Calculated properties

Mg₃Te₂S in #9, under 1.5 GPa; PBEsol; lowest optical phonon at the zone centre (negative if imaginary): 37.28 cm⁻¹; mean electronic relative permittivity: 5.323; long-wavelength refractive index (mean over directions): 2.307
Cd₂SiTe₄ in #121; r²SCAN+D3(BJ)-ATM; lowest optical phonon at the zone centre (negative if imaginary): 43.66 cm⁻¹; mean electronic relative permittivity: 7.433; long-wavelength refractive index (mean over directions): 2.726; birefringence (extraordinary less ordinary index): -0.006
B20 CoSi, under uniaxial strain of +1.2% in the [110] direction; PET-OMat-S (machine-learned potential); lowest optical phonon at the zone centre (negative if imaginary): 176.6 cm⁻¹
C15 Co₂Nb; HSE06; lowest optical phonon at the zone centre (negative if imaginary): -98.82 cm⁻¹
In2Al5P7 in I-4m2; r2SCAN; lowest optical phonon at the zone centre (negative if imaginary): 56.35 cm⁻¹; mean lattice thermal conductivity at 300 K: 30.90 W/(m K); lattice thermal conductivity across the c axis at 300 K: 39.98 W/(m K); mean lattice thermal conductivity at 300 K with a single isotope of each element: 30.95 W/(m K)
Ba₅SSe₄ in #71; PBEsol; lowest optical phonon at the zone centre (negative if imaginary): 49.47 cm⁻¹; mean electronic relative permittivity: 5.399; mean lattice thermal conductivity at 300 K: 4.666 W/(m K); mean lattice thermal conductivity at 300 K with a single isotope of each element: 4.714 W/(m K); long-wavelength refractive index (mean over directions): 2.324
CoPdGe4 in R-3m; HSE06; lowest optical phonon at the zone centre (negative if imaginary): 60.76 cm⁻¹
ZnPd₃ in #221, biaxial ε_∥ = -1.5%, (001) plane; r2SCAN; lowest optical phonon at the zone centre (negative if imaginary): 129.4 cm⁻¹
Cd₃LiRbO₄ in #8; PBEsol; lowest optical phonon at the zone centre (negative if imaginary): 61.39 cm⁻¹
Ir3Ga2Al in P4/mmm, +0.75% biaxial strain in the (001) plane; PBEsol; lowest optical phonon at the zone centre (negative if imaginary): 70.46 cm⁻¹
Zn₂Mg₃O₅ in #12, biaxial ε_∥ = +0.75%, (010) plane; PBEsol; lowest optical phonon at the zone centre (negative if imaginary): 131.7 cm⁻¹
CuKC₂ in #123; MACE-MPA-0 (machine-learned potential); lowest optical phonon at the zone centre (negative if imaginary): 49.15 cm⁻¹
CuAg₂ in #139; r2SCAN; lowest optical phonon at the zone centre (negative if imaginary): 94.47 cm⁻¹; resistivity from phonons at 300 K (in the basal plane): 2.512 μΩ cm; resistivity from phonons at 300 K (along c): 2.441 μΩ cm; electron-phonon coupling constant λ: 0.174; electrons' mean free path at 300 K: 34.50 nm
RbCsGeBr₄ in #107, (110) biaxial strain, ε_∥ = +2%, ε_⊥ = 0; PBEsol; lowest optical phonon at the zone centre (negative if imaginary): 19.24 cm⁻¹
AlAu₆Ta in #123; PET-OMat-S (machine-learned potential); lowest optical phonon at the zone centre (negative if imaginary): -45.13 cm⁻¹
NaKCsAs in #164, lattice parameters set to CsKNaP values; HSE06; lowest optical phonon at the zone centre (negative if imaginary): 30.58 cm⁻¹
B₂NP in #115, biaxial ε_∥ = +1%, (001) plane; r2SCAN; lowest optical phonon at the zone centre (negative if imaginary): 423.5 cm⁻¹; mean lattice thermal conductivity at 300 K: 66.99 W/(m K); lattice thermal conductivity across the c axis at 300 K: 67.32 W/(m K); lattice thermal conductivity along the c axis at 300 K: 66.32 W/(m K); mean lattice thermal conductivity at 300 K with a single isotope of each element: 70.28 W/(m K)
CaFeCoP2 in I-4m2; r2SCAN (remark: doubtful: it relaxed to a cell whose proportions differ from the given one's by over 8%); lowest optical phonon at the zone centre (negative if imaginary): 163.4 cm⁻¹
Ag8SF6 in R-3, +0.5% biaxial strain in the (10-10) plane; PET-MAD-S 1.6 (machine-learned potential); lowest optical phonon at the zone centre (negative if imaginary): 14.24 cm⁻¹
ZnBeGe₂As₄ in #82, under +2.25% shear between [100] and [001]; PET-MAD-S 1.6+D3(BJ) (machine-learned potential); lowest optical phonon at the zone centre (negative if imaginary): 90.50 cm⁻¹
CdPd₃ in #221; PBEsol; lowest optical phonon at the zone centre (negative if imaginary): 135.8 cm⁻¹
CoMnSrP₂ in #119, lattice parameters set to SrMnIrP₂ values; r2SCAN; lowest optical phonon at the zone centre (negative if imaginary): 96.51 cm⁻¹
VO in #129, under +1.5% shear between [100] and [001]; MACE-MPA-0 (machine-learned potential) (remark: doubtful: it relaxed to a cell whose proportions differ from the given one's by over 8%); lowest optical phonon at the zone centre (negative if imaginary): 78.14 cm⁻¹
AlMn₂Ge in #107, under uniaxial strain of +2% in the [110] direction; SevenNet-l3i5 (machine-learned potential); lowest optical phonon at the zone centre (negative if imaginary): 70.95 cm⁻¹